First-principles data

With r2SCAN+rVV10, we obtain for a random solid solution of Cu$_2$Cd$_{0.9}$Zn$_{0.1}$GeTe$_4$ (I-42m, no. 121) a formation energy of -0.2 eV per atom.